DFT-r2SCAN run on β-Ga2O3 (C2/m), interstitial C, charge +2 (remark: such values missed their lab check) finished: O 1s binding energy shift relative to defect-free bulk in the initial-state approximation (single atom 3.1 Å from the defect centre) = 0.68 eV, O 1s binding energy shift relative to defect-free bulk in the initial-state approximation (single atom 3.2 Å from the defect centre) = 0.77 eV, O 1s binding energy shift relative to defect-free bulk in the initial-state approximation (single atom 3.8 Å from the defect centre) = 1.06 eV
r2SCAN+rVV10 run on vacancy-compensated Ni-doped Pca2₁ Hf₀.₅Zr₀.₅O₂, Ni on 6.25% of cation sites and vacancies on 3.12% of O sites, σ = 0, Hf₁₅Zr₁₅Ni₂O₆₂ SQS (one configuration), homogeneous P reversal through P4_2/nmc (remark: the tetragonal structure is distorted) finished: transition-state cell volume normalized per cation site = 33.47 Å³, theoretical bandgap energy (at the transition state) = 2.50 eV
transition-state theory on rev-vdW-DF2//r2SCAN+rVV10 run on bare Cu(111), (cyclopentadienyl)tris(dimethylamido)hafnium adsorbed on a full inhibitor layer of benzotriazole (bound by benzotriazole → C6H4N3* + ½ H2; 4.7 per nm²), 1.48 nm² cell, gas at 10 Pa (remark: not checked against measurements; with estimated vibrations) finished: log10(θ) at adsorption-desorption equilibrium for the intact molecule, 250 °C, reactions ignored = -10.7
r2SCAN+rVV10 run on (0001)-oriented β-Si₃N₄ with 6.0 NH₂ and 6.0 NH surface species per nm², band of the antisymmetric Mo-Cl stretch of Cl bonded to Mo (mixed with the skeletal bend at Mo bonded to four Cl and N; one mode per cell) at the reacting site before the step N-MoCl4* + NH3 → N-MoCl3(NH2)* + HCl (earlier: MoCl5 binds at N-H and loses Cl as HCl; one surface proton had also moved), supercell cross-section 1.5 nm² (remark: less sure, as it couples to atoms that were held) finished: assigned motion's contribution to the vibrational band = 69 %
LAK on r2SCAN geometries run on In-Ga-Zn oxide (amorphous, 1:3:6 metal atomic ratio), Zn atom (bonded to 4 O; 3.76 Å from the defect) at an O vacancy holding two H (charge +2; as one H on metal and a hydroxyl; the missing O was bonded to 1 In, 1 Ga and 2 Zn; nearest metals Ga at 1.9 Å, Zn at 2.0 Å, Zn at 2.2 Å, In at 3.1 Å and Ga at 3.5 Å) (remark: such values missed their lab check; a learned potential made the glass) finished: ⁶⁷Zn quadrupole coupling C_Q (eQV_zz/h) = -17.3 MHz
DFT-r2SCAN run on amorphous gallium zinc oxide with an atomic Ga:Zn ratio of 1:5, Zn atom (bonded to 4 O; 3.93 Å from the defect) at an O vacancy holding one H (charge +1; as H on metal; the missing O was bonded to 1 Ga and 2 Zn; nearest metals Ga at 1.9 Å, Zn at 2.0 Å, Zn at 2.6 Å, Zn at 2.8 Å and Zn at 2.9 Å) (remark: not checked against measurements; a learned potential made the glass; includes a lasting rearrangement of the glass; without the cell's charged background, about 0.2 eV higher per unit of positive charge; with the core hole its sign may differ) finished: initial-state Zn 1s core-level binding energy shift relative to the Zn average in the defect-free film = -0.21 eV, defect-induced initial-state shift in the Zn 1s binding energy of the same atom = 0.07 eV
DFT-HSE06 run on monoclinic O₂Zr, V_O-C_O, charge +1, spin 1/2, on the O site with 4 Zr at a mean 2.21 Å and the O site with 3 Zr at a mean 2.09 Å, about C1 symmetry, nucleus: O with 3 Zr at 2.03 to 2.19 Å, 3.05 Å from the atom with the most spin (remark: this charge is never the stable one) finished: local p-channel spin population (PAW-sphere projection) = 0.019 electrons
B2GP-PLYP-D3(BJ)//ωB97X-D3(BJ) run on electron-attachment-induced CO loss from gas-phase W(CO)₂(NH₃) giving W(CO)(NH₃)⁻ (remark: not checked against measurements) finished: Eth (thermochemical, 0 K) = 2.10 eV
scalar-relativistic r2SCAN run on two-atom system of uncharged Ar and Ge in free space, lowest electronic state identified finished: E(HOMO) at a distance of 1.1 Å = -3.39 eV, E(HOMO) at a distance of 1.2 Å = -3.44 eV, E(HOMO) at a distance of 1.3 Å = -3.51 eV, E(HOMO) at a distance of 1.4 Å = -3.58 eV, E(HOMO) at a distance of 1.5 Å = -3.66 eV, E(HOMO) at a distance of 1.6 Å = -3.74 eV
ωB97X-D3(BJ) run on gaseous Hf(OMe)3(SMe)⁺, doublet, cation of: (methanethiolato)trimethoxohafnium finished: zero point energy (ZPE) = 4.462 eV
HSE06 ΔSCF on r2SCAN geometries run on In-Ga-Zn oxide (amorphous, 4:2:3 metal atomic ratio), In atom (with a share of the trapped electrons; neighbours O at 2.10, 2.18, 2.21 and 2.22 Å; nearest metal Ga at 2.91 Å; 4.66 Å from the defect) at interstitial H (charge -1; as a hydroxyl; nearest metals Ga at 2.4 Å, Zn at 2.5 Å, Ga at 2.8 Å, Ga at 2.9 Å and In at 3.0 Å) (remark: not checked against measurements; a learned potential made the glass; it may ionize in a larger cell; metals trap two of the electrons, and in HSE06 such forms are almost never as stable as charge +1; includes a lasting rearrangement of the glass; without the cell's charged background, about 0.2 eV higher per unit of positive charge) finished: In 3d core-level binding energy shift relative to the In average in the defect-free film = -0.67 eV
ωB97X-D3(BJ) run on gaseous SnMe3Br, name: bromotrimethyltin finished: zero point energy (ZPE) = 2.984 eV
ωB97M-V//ωB97X-D3(BJ) run on gas-phase dissociative ionization e⁻ + n-C3F7OCF=CF2 → CF3CFCF2OCFCF2⁺ (rearranged) + F + 2 e⁻, parent molecule: perfluoro(propyl vinyl ether) (remark: a ground state's spin is unsure) finished: Eth (thermochemical, 0 K) = 14.00 eV
DFT (LDA) run on wurtzite AlN with 4.17% Zn and 4.17% Zr on the cation sublattice, relaxed lattice parameters and positions (zero stress), one Al₄₄Zn₂Zr₂N₄₈ SQS, no configurational averaging (remark: the same calculation in r2SCAN+rVV10 missed its lab check) finished: electromechanical coupling factor kt² = 9.4 %
rev-vdW-DF2 run on reaction W((CH3)3CN)2* + O* → W(CH3C(CH2)(CH3)N)((CH3)3CN)* + OH* on W(110) (remark: this method missed its lab check) finished: E_act vs. separately adsorbed reactants = 1.48 eV
LAK ΔSCF on r2SCAN geometries run on amorphous In-Ga-Zn oxide (In:Ga:Zn = 1:1:4), In atom (with a share of the trapped electrons; neighbours O at 2.06, 2.06, 2.12 and 2.23 Å; nearest metal Zn at 2.82 Å; 1.92 Å from the defect) at an O vacancy (charge 0; the missing O was bonded to 1 In and 3 Zn; nearest metals Zn at 1.5 Å, Zn at 1.7 Å, In at 1.9 Å, Zn at 2.5 Å and Zn at 3.6 Å) (remark: not checked against measurements; a learned potential made the glass) finished: In 3d core-level binding energy shift relative to the In average in the defect-free film = -0.43 eV
scalar-relativistic CCSD(T) run on an isolated pair of neutral N and Cu atoms, lowest electronic state found, head-on collision, by centre-of-mass energy (remark: not checked against measurements) finished: internuclear separation at closest approach for E = 1000 eV = 0.3701 angstrom, internuclear separation at closest approach for E = 3000 eV = 0.2288 angstrom
transition-state theory on HSE06-D3(BJ)//r2SCAN+rVV10 run on GaAs (110) surface, otherwise clean, reaction CH3* + H* → CH4(g) (recombinative desorption) at two top atoms that surface each other across a trough (Ga-CH3 and As-H), periodic surface cell, 1.35 nm² (remark: r2SCAN+rVV10 missed its lab check on barriers) finished: log10 of k in 1/s for the activated step at a temperature of 400 °C = 4.0, log10 of k in 1/s for the activated step at a temperature of 550 °C = 5.6, log10 of k in 1/s for the activated step at a temperature of 700 °C = 6.7
DFT-r2SCAN run on In-Ga-Zn oxide (amorphous, 2:2:1 metal atomic ratio), In atom (bonded to 6 O at 2.00 to 2.44 Å), quenched structure 1, no defects (remark: such values missed their lab check, which had only other elements; a learned potential made the glass) finished: ¹¹⁵In nuclear quadrupole coupling constant (C_Q) = 218 MHz, asymmetry parameter of the nuclear quadrupole interaction = 0.58
RPBE//rev-vdW-DF2 run on RuO₄(ads) → RuO₃(ads) + O(ads) on Ru(0001) at a NH precoverage of 5.9 nm⁻², cell cross-section 1.02 nm^2 (remark: the clean surface's value is doubtful) finished: ΔETS relative to the clean surface (gas-phase reference for both) = 0.75 eV
r2SCAN with semicore states run on In-Ga-Zn oxide (amorphous, 3:1:2 metal atomic ratio), O atom (bonded to 3 In and 1 Zn at 2.06 to 2.30 Å), quenched structure 3, no defects (remark: such values missed their lab check; a learned potential made the glass; the sign means little, as η is near 1) finished: ¹⁷O quadrupole coupling C_Q (eQV_zz/h) = -2.79 MHz
r2SCAN+rVV10//rev-vdW-DF2 run on the reaction CO* → C* + O* on Al-terminated γ-TiAl(110) (remark: not checked against measurements; the slab's lower magnetic state isn't used) finished: ΔEr (each adsorbed species calculated separately) = -2.12 eV
LAK on r2SCAN geometries run on amorphous InGaZnO₄, O atom (bonded to 3 In at 2.06 to 2.13 Å), quenched structure 7, no defects (remark: such values missed their lab check; a learned potential made the glass; the sign means little, as η is near 1) finished: ¹⁷O quadrupole coupling C_Q (eQV_zz/h) = 4.33 MHz
r2SCAN+rVV10 run on wurtzite Al₀.₇₅Sc₀.₂₅N with 4.17% Ca and 4.17% Hf on the cation sublattice, zero stress, one Al₃₂Sc₁₂Hf₂Ca₂N₄₈ special quasirandom structure (SQS), single-domain (remark: not checked against measurements) finished: stiffness tensor element c11 = 300 GPa, stiffness tensor element c12 = 149 GPa, stiffness tensor element c13 = 129 GPa, stiffness tensor element c33 = 228 GPa, stiffness tensor element c44 = 97 GPa
scalar-relativistic CCSD(T) run on an isolated pair of neutral C and Hf atoms, lowest electronic state found, classical scattering by the repulsive part of the potential, by centre-of-mass energy (remark: not checked against measurements; less sure, as one determinant describes the pair poorly) finished: momentum-transfer cross section at 100 eV = 2.56 Å², momentum-transfer cross section at 300 eV = 1.55 Å², momentum-transfer cross section at 1000 eV = 0.774 Å², momentum-transfer cross section at 3000 eV = 0.362 Å²
non-spin-polarized r2SCAN+rVV10//rev-vdW-DF2 run on reaction CH₂CHCH* → CHCHCH* + H* on IrAl(110) (remark: the same calculation in rev-vdW-DF2 missed its lab check; these minima needn't be the lowest) finished: forward barrier height from the neighboring reactant-side minimum to the saddle point = 0.289 eV, reverse barrier height measured from the first local minimum past the saddle point = 0.359 eV
a collision-limit estimate on ωB97M(2)//PBE0-D3(BJ) run on gas-phase reaction Al(mmp)3 → Al(mmp)2 + mmp, mmp: 1-methoxy-2-methyl-2-propoxo (remark: not checked against measurements) finished: upper-limit estimate of log10(k∞ / s⁻¹) at T = 200 °C = -36.5, upper-limit estimate of log10(k∞ / s⁻¹) at T = 300 °C = -26.4, upper-limit estimate of log10(k∞ / s⁻¹) at T = 400 °C = -19.3
HSE06 on r2SCAN geometries run on amorphous In-Ga-Zn oxide (In:Ga:Zn = 1:2:1), H atom (neighbours Ga at 1.56 Å (which has 3 O), In at 2.22 Å (4 O); nearest O at 2.48 and 2.73 Å) at an O vacancy holding one H (charge -1; as H on metal; the missing O was bonded to 1 In, 1 Ga and 1 Zn; nearest metals Ga at 1.7 Å, In at 2.1 Å, Zn at 2.5 Å, Ga at 2.9 Å and Ga at 3.1 Å) (remark: such values missed their lab check, which had only other elements; a learned potential made the glass; it may ionize in a larger cell; metals trap two of the electrons, and in HSE06 such forms are almost never as stable as charge +1) finished: ²H quadrupolar coupling constant (C_Q) = 0.072 MHz, asymmetry parameter of the nuclear quadrupole interaction = 0.17
HSE06 ΔSCF run on a-Al₂O₃ on bixbyite-type In₂O₃(001), O atom (bonded to 3 Al at 1.78 to 2.06 Å; 2.2 Å from the defect's centre; 5.4 Å into the amorphous Al2O3 from the interface) at interstitial H (charge +1; 4.2 Å into the amorphous Al2O3 from the interface) in a stack (remark: atoms' shifts narrowly missed their lab check; one small model of the interface; includes a wider rearrangement of the stack) finished: O 1s chemical shift relative to the same atom in the absence of the defect = 0.78 eV
transition-state theory on HSE06-D3(BJ)//r2SCAN+rVV10 with a ωB97M-V cluster correction run on H-Si(111) surface, reaction SiHCl3(g) + H* → SiHCl2* + HCl(g) (exchange with a surface group; the two bonds swap partners) at a surface Si atom, slab area 1.15 nm² per cell (remark: not checked against measurements) finished: log10 of the rate constant (s⁻¹) for reaction from the adsorbed state at 800 °C = 1.0
B2GP-PLYP-D3(BJ)//ωB97X-D3(BJ) run on electron-attachment-induced SH loss from gas-phase AsCl₂(SH) giving AsCl₂⁻ (remark: not checked against measurements; a ground state's spin is unsure) finished: Eth (thermochemical, 0 K) = 0.75 eV
HSE06-D3(BJ)//r2SCAN+rVV10 run on a-HfO₂ (6.7 OH/nm²), reaction O-H* + Hf(MeCp)2Me(OMe) → O-Hf(MeCp)2Me* + MeOH (Hf(MeCp)2Me(OMe) = methoxo(methyl)bis(methylcyclopentadienyl)hafnium) at a full inhibitor layer of (dimethylamino)trimethylsilane (bound by SiMe3(NMe2) + H* → SiC3H9* + C2H7N; 2.5 per nm²), simulation cell cross-section 1.19 nm² (remark: not checked against measurements; a surface atom is drawn up, over an unknown barrier; an unconfirmed saddle; one patch of a glass that a learned potential made) finished: transition-state energy relative to the separated reactants = 1.43 eV, surface reaction barrier starting from the adsorbed state = 2.36 eV, ΔE‡ shift of the TS level by the inhibitor (inhibited − uninhibited, best site on each) = 2.27 eV